Simulation summary

PBE+rVV10L+U predicts that a 2D form of VCrO2Br2 (remark: doubtful: it includes the strain energy of another functional's geometry) has a mixing energy relative to isostructural VOBr and CrOBr sheets of 21.06 meV per atom.
PET-OMat-S (machine-learned potential) predicts that a 2D form of V3CrO4Br4 has a mixing energy relative to isostructural VOBr and CrOBr sheets of -1.849 meV per atom.